First-principles data

According to r2SCAN+rVV10, KIrP (P4/nmm) has an electric field gradient (EFG) Vzz at potassium nuclei of -1.37 ×10²¹ V/m², a (Vxx − Vyy)/Vzz at the K site of 0.00, a magnitude of CQ(K) of 2.00 MHz, a highest K NQR frequency of 1.00 MHz, an electric field gradient (EFG) Vzz at phosphorus nuclei of -3.68 ×10²¹ V/m² and a (Vxx − Vyy)/Vzz at the P site of 0.00.
According to DFT (r2SCAN), tetragonal Sr2Pt4Ga3As (P-4m2) has an electric field gradient (EFG) Vzz at strontium nuclei of -1.19 ×10²¹ V/m², a (Vxx − Vyy)/Vzz at the Sr site of 0.05, a magnitude of CQ(Sr) of 8.78 MHz, a highest Sr NQR frequency of 1.46 MHz, an electric field gradient (EFG) Vzz at arsenic nuclei of -7.08 ×10²¹ V/m² and a (Vxx − Vyy)/Vzz at the As site of 0.00.